First-principles data

ScAlN2 (C2/m), (010) surface, 7.6 Å film
functional: BLYP
remark: doubtful: it includes the strain energy of another functional's geometry
surface energy: 2.53 J/m2

hexagonal SrIn<sub>2</sub>SbP (P6<sub>3</sub>mc), (11-20) slab, 8.8 Å thick
functional: PBEsol
remark: doubtful: it includes the strain energy of another functional's geometry
surface energy: 0.63 J/m2

monoclinic HfSnO<sub>4</sub> (P2<sub>1</sub>/c), (001) slab, 10.7 Å thick
functional: r2SCAN+rVV10
remark: doubtful: it includes the strain energy of another functional's geometry
surface energy: 1.82 J/m2

W4BO (I-4m2), (100) surface, 6.5 Å film
functional: PBE
surface energy: 1.87 J/m2